tetragonal SrMn2AsP (I4mm)
functional: r²SCAN
electron effective mass in the ab plane: 1.1 mₑ
electron effective mass along [001]: 0.57 mₑ

monoclinic CaFeSiO4·H2O (Cc)
functional: r²SCAN+U
m_e* at 11° from [10−1]: 0.71 mₑ
electron effective mass along b: 0.72 mₑ
m_e* at 14° from [101]: 0.79 mₑ

tetragonal RbK2VSe4 (I-42m)
functional: r²SCAN+rVV10
electron effective mass in the ab plane: 1.4 mₑ
electron effective mass along [001]: 1.1 mₑ

CsLa2CuS4 (Cmcm)
functional: r²SCAN+rVV10
conduction-band effective mass along a: 0.42 mₑ
electron effective mass along b: 1.0 mₑ
electron effective mass along [001]: 2.0 mₑ

orthorhombic C2H3Cl3GaN (Pnma)
functional: r²SCAN+rVV10
electron effective mass along b: 0.83 mₑ
electron effective mass along [001]: 1.2 mₑ
conduction-band effective mass along a: 1.5 mₑ

monoclinic K2InPuBr6 (P2_1/c)
functional: r²SCAN+rVV10
electron effective mass along b: 10 mₑ
m_e* at 2° from a: 10 mₑ

orthorhombic Eu5(BO3)3Cl (C222_1)
functional: r²SCAN
electron effective mass along [001]: 0.66 mₑ
electron effective mass along b: 0.74 mₑ
conduction-band effective mass along a: 0.82 mₑ

rhombohedral BiZn2SbO6 (R3)
functional: r²SCAN
electron effective mass in the ab plane: 0.37 mₑ
electron effective mass along [001]: 0.53 mₑ

monoclinic CsNbS4 (C2/c)
functional: r²SCAN+rVV10
conduction-band effective mass at 7° from the normal to the (001) plane: 0.45 mₑ
m_e* at 7° from a: 2.8 mₑ
electron effective mass along b: 19 mₑ

Li2PuCl8 (C2/m)
functional: r²SCAN+rVV10
conduction-band effective mass at 11° from the normal to the (001) plane: 8.2 mₑ

C29H35NO6 (P1)
functional: r²SCAN+rVV10
electron effective mass along a direction 12° from [001]: 13 mₑ
electron effective mass at 13° from the normal to the bc plane: 17 mₑ
m_e* at 23° from the (010) plane normal: 38 mₑ

trigonal Li3SmAs2 (P-3m1)
functional: r²SCAN
electron effective mass in the ab plane: 0.28 mₑ
electron effective mass along [001]: 0.44 mₑ

hexagonal InGa3Te4 (P6_3mc)
functional: r²SCAN+rVV10
electron effective mass in the ab plane: 0.26 mₑ
electron effective mass along [001]: 0.33 mₑ

orthorhombic BaTeS3 (Pnma)
functional: r²SCAN+rVV10
electron effective mass along b: 0.52 mₑ
electron effective mass along [001]: 1.2 mₑ
conduction-band effective mass along a: 2.6 mₑ

tetragonal Sr2GdCu2NbO8 (I4/mcm)
functional: r²SCAN
electron effective mass in the ab plane: 0.77 mₑ
electron effective mass along [001]: 7.0 mₑ

PrMn2O5 (Pbam)
functional: r²SCAN+U
electron effective mass along [001]: 2.2 mₑ
conduction-band effective mass along a: 25 mₑ

orthorhombic Rb2AuTaS4 (Fddd)
functional: r²SCAN+rVV10
electron effective mass along b: 1.1 mₑ
conduction-band effective mass along a: 1.6 mₑ
electron effective mass along [001]: 2.2 mₑ

β-Ba3Ge4 (P4_2/mnm)
functional: r²SCAN
electron effective mass in the ab plane: 0.48 mₑ
electron effective mass along [001]: 1.1 mₑ

C28H22Cl2CuN6O2S2 (P-1)
functional: r²SCAN+rVV10
conduction-band effective mass along a: 6.3 mₑ
m_e* at 8° from the (010) plane normal: 21 mₑ

AgSiF5 (C2/c)
functional: r²SCAN
electron effective mass along a direction 2° from [001]: 0.58 mₑ
electron effective mass at 2° from the normal to the bc plane: 0.65 mₑ
electron effective mass along b: 0.66 mₑ

monoclinic NaLi3Th2Se6 (C2/m)
functional: r²SCAN
electron effective mass along [001]: 0.53 mₑ
electron effective mass along b: 0.61 mₑ
conduction-band effective mass along the bc-plane normal: 15 mₑ

orthorhombic Ba2MgAsP (Cmc2_1)
functional: r²SCAN+rVV10
conduction-band effective mass along a: 0.24 mₑ
electron effective mass along [001]: 0.76 mₑ
electron effective mass along b: 0.97 mₑ

tetragonal NbOF3 (niobium oxytrifluoride) (P4_2/mnm)
functional: r²SCAN+rVV10
electron effective mass in the ab plane: 9.1 mₑ
electron effective mass along [001]: 0.38 mₑ

tetragonal YBiCu2O2S2 (P4mm)
functional: r²SCAN
electron effective mass in the ab plane: 0.24 mₑ
electron effective mass along [001]: 0.67 mₑ